DFT results

DFT-r2SCAN run on Ca₆BiO₈ [Fm3̄m], (100)-oriented surface finished: r2SCAN E_ads(H₂, molecular) = -0.07 eV
DFT-r2SCAN run on Ga₄Al₂O₉ [C2/m], (100)-oriented surface finished: r2SCAN E_ads(H₂, molecular) = -0.05 eV
DFT-r2SCAN run on Ca₄Ni₃C₅ [C2/m], (001)-oriented surface finished: r2SCAN E_ads(H₂, molecular) = -0.15 eV
DFT-r2SCAN run on Th2Si3 [P6/mmm], (0001) surface finished: r2SCAN E_ads(H₂, molecular) = -0.06 eV
DFT-r2SCAN run on perovskite CaRuO₃, (010)-oriented surface finished: r2SCAN E_ads(H₂, molecular) = -0.11 eV
DFT-r2SCAN run on CeIn₃ [Pm3̄m], (111)-oriented surface finished: r2SCAN E_ads(H₂, molecular) = -0.44 eV
DFT-r2SCAN run on BaTi₄O₉ [Pmmn], (010)-oriented surface finished: r2SCAN E_ads(H₂, molecular) = -0.11 eV
DFT-r2SCAN run on zincospiroffite (Zn₂Te₃O₈), (111)-oriented surface finished: r2SCAN E_ads(H₂, molecular) = -0.11 eV
DFT-r2SCAN run on Mg3ZnSe4 [P-43m], (110) surface finished: r2SCAN E_ads(H₂, molecular) = -0.23 eV
DFT-r2SCAN run on orthorhombic Ba2SiO4 [Pnma], (101) surface finished: r2SCAN E_ads(H₂, molecular) = -0.11 eV
DFT-r2SCAN run on Bi₂GeO₅ [Cmc2₁], (100)-oriented surface finished: r2SCAN E_ads(H₂, molecular) = -0.09 eV
DFT-r2SCAN run on NbNi₂Ir [Cmcm], (001)-oriented surface finished: r2SCAN E_ads(H₂, molecular) = -0.27 eV